DFT results

r²SCAN gives tetragonal GeAs a plasma frequency of 7.93 eV, an RMS Fermi velocity of 14.5 ×10⁵ m/s, an electrical resistivity times electron MFP of 11.8 ×10⁻¹⁶ Ω m², an ωp,min of 2.80 eV, a maximum Drude plasma frequency of 9.50 eV and a ρλ product along the best axis of 8.23 ×10⁻¹⁶ Ω m².
r²SCAN predicts that FeZn3 (P63/mmc) has a plasma frequency of 3.12 eV, an RMS Fermi velocity of 3.97 ×10⁵ m/s, an electrical resistivity times electron MFP of 25.2 ×10⁻¹⁶ Ω m², an ωp,min of 2.55 eV, a maximum Drude plasma frequency of 3.36 eV and a ρλ product along the best axis of 22.6 ×10⁻¹⁶ Ω m².
r²SCAN predicts that SrZrCu4Al2 (P-6m2) has a plasma frequency of 3.56 eV, an RMS Fermi velocity of 4.83 ×10⁵ m/s, an electrical resistivity times electron MFP of 20.7 ×10⁻¹⁶ Ω m², an ωp,min of 1.81 eV, a maximum Drude plasma frequency of 4.16 eV and a ρλ product along the best axis of 15.6 ×10⁻¹⁶ Ω m².
r²SCAN predicts that FePt2Cu (P4/mmm) has a plasma frequency of 3.13 eV, an RMS Fermi velocity of 4.17 ×10⁵ m/s, an electrical resistivity times electron MFP of 23.3 ×10⁻¹⁶ Ω m², an ωp,min of 2.84 eV, a maximum Drude plasma frequency of 3.65 eV and a ρλ product along the best axis of 16.3 ×10⁻¹⁶ Ω m².
r²SCAN gives Sc8CP3Te4 (R-3m) a plasma frequency of 3.00 eV, an RMS Fermi velocity of 4.25 ×10⁵ m/s, an electrical resistivity times electron MFP of 24.2 ×10⁻¹⁶ Ω m², an ωp,min of 1.82 eV, a maximum Drude plasma frequency of 3.44 eV and a ρλ product along the best axis of 18.4 ×10⁻¹⁶ Ω m².
r²SCAN gives PdCu5Zn4 (C2/m) a plasma frequency of 7.72 eV, an RMS Fermi velocity of 10.0 ×10⁵ m/s, an electrical resistivity times electron MFP of 8.58 ×10⁻¹⁶ Ω m², an ωp,min of 7.28 eV, a maximum Drude plasma frequency of 8.09 eV and a ρλ product along the best axis of 7.84 ×10⁻¹⁶ Ω m².
r²SCAN gives Ru5Ir3 (Pmm2) a plasma frequency of 7.34 eV, an RMS Fermi velocity of 6.03 ×10⁵ m/s, an electrical resistivity times electron MFP of 5.83 ×10⁻¹⁶ Ω m², an ωp,min of 6.86 eV, a maximum Drude plasma frequency of 7.99 eV and a ρλ product along the best axis of 5.09 ×10⁻¹⁶ Ω m².
r²SCAN predicts that NdCo2Al8 (Pbam) has a plasma frequency of 2.39 eV, an RMS Fermi velocity of 3.06 ×10⁵ m/s, an electrical resistivity times electron MFP of 29.6 ×10⁻¹⁶ Ω m², an ωp,min of 1.51 eV, a maximum Drude plasma frequency of 3.22 eV and a ρλ product along the best axis of 19.2 ×10⁻¹⁶ Ω m².
r²SCAN gives BaAg (Cmcm) a plasma frequency of 3.71 eV, an RMS Fermi velocity of 5.04 ×10⁵ m/s, an electrical resistivity times electron MFP of 18.9 ×10⁻¹⁶ Ω m², an ωp,min of 2.94 eV, a maximum Drude plasma frequency of 4.44 eV and a ρλ product along the best axis of 13.6 ×10⁻¹⁶ Ω m².
r²SCAN gives Co3Ni2Pd2 (C2/m) a plasma frequency of 5.57 eV, an RMS Fermi velocity of 4.23 ×10⁵ m/s, an electrical resistivity times electron MFP of 9.51 ×10⁻¹⁶ Ω m², an ωp,min of 5.48 eV, a maximum Drude plasma frequency of 5.70 eV and a ρλ product along the best axis of 8.55 ×10⁻¹⁶ Ω m².
r²SCAN gives Zr6CoRh2 (Amm2) a plasma frequency of 2.56 eV, an RMS Fermi velocity of 2.48 ×10⁵ m/s, an electrical resistivity times electron MFP of 20.4 ×10⁻¹⁶ Ω m², an ωp,min of 1.69 eV, a maximum Drude plasma frequency of 3.51 eV and a ρλ product along the best axis of 12.1 ×10⁻¹⁶ Ω m².
r²SCAN predicts that Sc3RhCu2 (P-3m1) has a plasma frequency of 4.61 eV, an RMS Fermi velocity of 4.64 ×10⁵ m/s, an electrical resistivity times electron MFP of 11.2 ×10⁻¹⁶ Ω m², an ωp,min of 4.34 eV, a maximum Drude plasma frequency of 4.73 eV and a ρλ product along the best axis of 10.5 ×10⁻¹⁶ Ω m².
r²SCAN gives La3MgIn12 (P4/mmm) a plasma frequency of 4.57 eV, an RMS Fermi velocity of 7.20 ×10⁵ m/s, an electrical resistivity times electron MFP of 18.5 ×10⁻¹⁶ Ω m², an ωp,min of 3.44 eV, a maximum Drude plasma frequency of 5.04 eV and a ρλ product along the best axis of 15.9 ×10⁻¹⁶ Ω m².
r²SCAN predicts that La2Pt4InGa3 (P-4m2) has a plasma frequency of 4.38 eV, an RMS Fermi velocity of 4.47 ×10⁵ m/s, an electrical resistivity times electron MFP of 12.8 ×10⁻¹⁶ Ω m², an ωp,min of 2.79 eV, a maximum Drude plasma frequency of 4.98 eV and a ρλ product along the best axis of 10.1 ×10⁻¹⁶ Ω m².
r²SCAN predicts that SmNi4Si (Cmmm) has a plasma frequency of 4.35 eV, an RMS Fermi velocity of 4.03 ×10⁵ m/s, an electrical resistivity times electron MFP of 11.3 ×10⁻¹⁶ Ω m², an ωp,min of 3.76 eV, a maximum Drude plasma frequency of 4.94 eV and a ρλ product along the best axis of 9.74 ×10⁻¹⁶ Ω m².
r²SCAN gives GdYPt2Ga4 (Amm2) a plasma frequency of 3.70 eV, an RMS Fermi velocity of 5.24 ×10⁵ m/s, an electrical resistivity times electron MFP of 20.4 ×10⁻¹⁶ Ω m², an ωp,min of 3.44 eV, a maximum Drude plasma frequency of 3.93 eV and a ρλ product along the best axis of 18.7 ×10⁻¹⁶ Ω m².